Simulation summary

We ran r2SCAN+rVV10 shifted to the HSE06 gap on C<sub>12</sub>H<sub>11</sub>BrN<sub>2</sub>O (P-1) and found that its reciprocal dispersive power is 6.7.
When NiS<sub>2</sub>O<sub>6</sub>F<sub>2</sub> (P-3) (temperature: 300 K) is calculated with r2SCAN+U+rVV10, the intragrain lattice thermal conductivity along a for a grain size of 100 nm is 3.4 W/(m K), the intragranular κ<sub>lat</sub> along the b axis (grain size 100 nm) is 3.4 W/(m K) and the phonon thermal conductivity in the c direction inside one 100 nm grain is 0.87 W/(m K).
When Na<sub>4</sub>NiRhO<sub>6</sub> (C2) is calculated with r2SCAN+U shifted to the HSE06 gap, the n(589 nm) is 2.15.
When Pb<sub>2</sub>Ir<sub>2</sub>O<sub>7</sub> (Fd-3m) is calculated with DFT-r2SCAN, the zz component of the Ir electric-field-gradient tensor in its principal axis system is -2.47 ×10²¹ V/m², the quadrupole asymmetry parameter for iridium is 0.00, the Ir quadrupolar coupling magnitude is 48.8 MHz and the Ir NQR frequency ν<sub>NQR</sub> (highest line) is 24.4 MHz.
When ScMo<sub>6</sub>S<sub>8</sub> (P1) is calculated with DFT-r2SCAN, the elastic constant C<sub>46</sub> is 0.5 GPa.
When strontium manganite (C2/c) is calculated with r2SCAN+SOC, the Mn orbital moment for magnetization along the b axis is -0.011 μ_B and the orbital contribution to the Mn magnetic moment with spins oriented along [1 0 0.14] is -0.011 μ_B.
We ran DFT-r2SCAN on Eu<sub>2</sub>Ni<sub>2</sub>Br (P-6m2) and found that its mean Bader effective charge Q<sub>B</sub> of Eu is 1.27 e, its mean Bader effective charge Q<sub>B</sub> of Ni is -0.84 e and its mean Bader effective charge Q<sub>B</sub> of Br is -0.86 e.
We ran DFT-r2SCAN on tribarium silicate (I4/mcm) (temperature: 300 K) and found that its mode-heat-capacity-weighted average anharmonic linewidth as a percentage of frequency is 4.7.
When MnNi<sub>6</sub>Al (P4/mmm) is calculated with r2SCAN+SOC, the MCA constant is 0.080 MJ/m³, the magnetocrystalline energy is 0.0063 meV per magnetic atom, the μ₀H_a is 0.24 T, the magnetic hardness parameter is 0.37 and the theoretical limit of the magnetic energy product (BH)_max is 116 kJ/m³.
We ran HSE06+SOC on Ba<sub>4</sub>BiAsO (I4mm) and found that its Seebeck coefficient α at 300 K without doping is -13 uV/K.
When MnNiPd<sub>14</sub> (P4/mmm) is calculated with r2SCAN+SOC, the Mn orbital moment for magnetization along the c axis is 0.014 μ_B and the orbital magnetic moment of manganese with spins along the a axis is 0.016 μ_B.
We ran DFT-r2SCAN on LaIrP (P213) and found that its zz component of the La electric-field-gradient tensor in its principal axis system is -0.06 ×10²¹ V/m², its La quadrupolar coupling magnitude is 0.279 MHz, its La NQR frequency ν<sub>NQR</sub> (highest line) is 0.060 MHz, its zz component of the Ir electric-field-gradient tensor in its principal axis system is 32.1 ×10²¹ V/m² and its quadrupole asymmetry parameter for iridium is 0.00.
When La<sub>2</sub>Au<sub>2</sub>Ga (P4/mbm) is calculated with DFT-r2SCAN, the Au quadrupolar coupling magnitude is 337 MHz and the Au NQR frequency ν<sub>NQR</sub> (highest line) is 169 MHz.
When TeSe (P1) is calculated with r2SCAN+rVV10, the square root of the a-axis mean-square displacement of Te at 298 K is 0.122 angstrom, the square root of the b-axis mean-square displacement of Te at 298 K is 0.123 angstrom, the rms vibrational amplitude of tellurium in the c direction at 298 K is 0.103 angstrom, the square root of the a-axis mean-square displacement of Se at 298 K is 0.127 angstrom, the square root of the b-axis mean-square displacement of Se at 298 K is 0.135 angstrom and the rms vibrational amplitude of selenium in the c direction at 298 K is 0.103 angstrom.
We ran r2SCAN shifted to the HSE06 gap on Sr<sub>2</sub>InZrS<sub>5</sub> (Cmc2<sub>1</sub>) and found that its linear absorption coefficient (direct transitions, 589 nm) is 4.3 per μm.
We ran r2SCAN+rVV10 on Sr<sub>6</sub>IrAu (C2/m) and found that its zz component of the Ir electric-field-gradient tensor in its principal axis system is -1.15 ×10²¹ V/m², its quadrupole asymmetry parameter for iridium is 0.82, its Ir quadrupolar coupling magnitude is 22.6 MHz, its Ir NQR frequency ν<sub>NQR</sub> (highest line) is 12.5 MHz, its zz component of the Au electric-field-gradient tensor in its principal axis system is -6.03 ×10²¹ V/m² and its quadrupole asymmetry parameter for gold is 0.24.